Computed values

CaFe<sub>2</sub>Al<sub>3</sub> in P4/mmm | LDA | magnetic moment: 0.43 μB per atom
ordered In<sub>3</sub>Se<sub>0.5</sub>S<sub>1.5</sub> in Pm | N12 | formation enthalpy: -0.25 eV per atom
Zr<sub>2</sub>Pd<sub>4</sub>HgAu in Cmmm | HSE06 | average DOS within approximately ±0.4 eV of the Fermi level: 0.284 states/eV per atom | isotropic shear modulus μ (Hill approximation): 67.46 GPa | isotropic Young's modulus in the Voigt–Reuss–Hill (VRH) scheme: 178.3 GPa | maximum phonon frequency at Γ (simulation cell): 207.8 cm-1 | formation energy referenced to the I4/mmm phases of ZrPd<sub>2</sub>Au and ZrPd<sub>2</sub>Hg: -0.510 meV/atom | ν (Hill average): 0.322
CrB-type YSi, +1.6% uniaxial strain along [100], other dimensions held | PET-OMat-S (machine-learned potential) | elastic strain energy: 2.466 meV/atom | σ<sub>uniaxial</sub> (tensile > 0): 2.282 GPa